Calculated properties

Compound & Case & Theory & Remark & ¹⁷O quadrupole coupling C_Q (eQV_zz/h) [MHz] \\
\hline
amorphous InGaZnO4 of low density (5.24 g/cm³) & O atom (bonded to 1 In, 1 Ga and 2 Zn; 3.01 Å from the defect) at interstitial H (charge -1; as H on metal; nearest metals In at 1.9 Å, In at 2.1 Å, Ga at 3.1 Å, Ga at 3.1 Å and Zn at 3.4 Å) & LAK on r2SCAN geometries & such values missed their lab check; a learned potential made the glass; usually not the lowest form at this charge & 1.89 \\
amorphous multicomponent oxide with In, Ga and Zn cations in a mole ratio of 1:2:1 & O atom (bonded to 1 In, 2 Ga and 1 Zn at 1.84 to 2.30 Å), defect-free, melt-quenched sample 1 & HSE06 on r2SCAN geometries & such values missed their lab check; a learned potential made the glass; the sign means little, as η is near 1 & 3.83 \\
amorphous multicomponent oxide with In, Ga and Zn cations in a mole ratio of 1:1:2 & O atom (bonded to 3 In and 1 Zn at 1.96 to 2.52 Å), defect-free, melt-quenched sample 5 & LAK on r2SCAN geometries & such values missed their lab check; a learned potential made the glass & -1.84 \\
amorphous In-Ga oxide (In:Ga = 1:2) & O atom (bonded to 3 Ga; 3.70 Å from the defect) at interstitial H (charge -1; as a hydroxyl; nearest metals Ga at 2.4 Å, In at 2.5 Å, In at 2.8 Å, Ga at 2.9 Å and Ga at 3.0 Å) & LAK on r2SCAN geometries & such values missed their lab check; a learned potential made the glass; it may ionize in a larger cell; metals trap two of the electrons, and in HSE06 such forms are almost never as stable as charge +1 & 5.97 \\
amorphous indium-gallium oxide (1:1 In:Ga) & O atom (bonded to 3 In and 1 Ga; to 2 In and 1 Ga without the defect; 3.92 Å from the defect) at an O vacancy (charge +2; the missing O was bonded to 2 In and 1 Ga; nearest metals In at 2.1 Å, In at 2.4 Å, Ga at 2.6 Å, Ga at 3.6 Å and In at 3.7 Å) & HSE06 on r2SCAN geometries & such values missed their lab check; a learned potential made the glass; includes a lasting rearrangement of the glass & -1.81 \\
amorphous multicomponent oxide with In, Ga and Zn cations in a mole ratio of 2:1:2 & O atom (bonded to 1 In, 1 Ga and 1 Zn; 2.66 Å from the defect) at interstitial H (charge -1; as a hydroxyl; nearest metals Ga at 2.5 Å, Ga at 2.6 Å, Zn at 2.7 Å, Zn at 2.7 Å and Zn at 3.0 Å) & LAK on r2SCAN geometries & such values missed their lab check; a learned potential made the glass; it may ionize in a larger cell; metals trap two of the electrons, and in HSE06 such forms are almost never as stable as charge +1; includes a lasting rearrangement of the glass & 4.11 \\